First-principles data

According to PBEsol, a neutral Pt antisite on the Mg site (Pt_{Mg}) in trigonal Mg3Y3PtCuZn in P3 (supercell of 27 atoms) has a density of states within about 0.4 eV of the Fermi level of 0.752 states/eV per atom.

According to HSE06, rhombohedral BaLa2Co in R3m has a density of states within about 0.4 eV of the Fermi level of 0.834 states/eV per atom.

According to r2SCAN, a neutral Y antisite on the Mg site (Y_{Mg}) (site 2 of 2) in tetragonal Mg6YTi in P4/mmm (supercell of 32 atoms) has a density of states within about 0.4 eV of the Fermi level of 0.635 states/eV per atom, a spin polarisation near the Fermi level of -1.94 %, a net spin moment of the cell of 9.287 μB and a largest spin moment on one atom of 1.725 μB.

According to LDA+SOC, cubic LiPtSn in F-43m has a density of states within about 0.4 eV of the Fermi level of 0.466 states/eV per atom.

At the HSE06 level, a Sc dopant on a Ta site (Sc_{Ta}) (site 1 of 2) in tetragonal TiTa2NbC4 in P4mm (1 out of 8) shows a density of states within about 0.4 eV of the Fermi level of 0.239 states/eV per atom.

According to MGGAC, tetragonal YTi2Al4 in I4/mmm has a density of states within about 0.4 eV of the Fermi level of 0.777 states/eV per atom.

According to PBEsol, a neutral Sn antisite on the Zr site (Sn_{Zr}) in monoclinic SnZr2MoS8 in C2/m (supercell of 24 atoms) has a density of states within about 0.4 eV of the Fermi level of 0.373 states/eV per atom.

According to vdW-DF, Ni5SiAs in P4/mmm has a density of states within about 0.4 eV of the Fermi level of 0.530 states/eV per atom.

At the r2SCAN level, trigonal Rh2Cu in P-3m1 shows a density of states within about 0.4 eV of the Fermi level of 1.152 states/eV per atom.

According to PBEsol, a Mn dopant on a Cr site (Mn_{Cr}) in trigonal Hf2CrN3 in P-3m1 (1 out of 8) has a density of states within about 0.4 eV of the Fermi level of 0.286 states/eV per atom, a spin polarisation near the Fermi level of -31.85 %, a net spin moment of the cell of 14.27 μB and a largest spin moment on one atom of 1.845 μB.

At the PBEsol level, tetragonal MgZr2Mo in P4/mmm shows a density of states within about 0.4 eV of the Fermi level of 0.933 states/eV per atom.

According to HSE06, an Ag dopant on a Ru site (Ag_{Ru}) in hexagonal La2RuCo3 in P6_3/mmc (1 out of 6) has a density of states within about 0.4 eV of the Fermi level of 0.576 states/eV per atom.